Simulation summary

Th2Te5 (#12); r2SCAN+D4; spectral width of the hyperbolic region: 0.84 eV; C*ab: 10; CIELAB lightness: 63; colour coordinate a*: 4; b* (yellowness/blueness): -9; lowest of the three principal plasma energies: 0.31 eV
ScVCrSn (#216); r²SCAN; net magnetic moment μ: 0.00 μB per atom
fluorite-type PtSn2 (#225); r²SCAN; intrinsic resistivity at 300 K: 11.7 μΩ-cm
AgAlP2S6 (#163); HSE06+D3; E_f: -0.53 eV per atom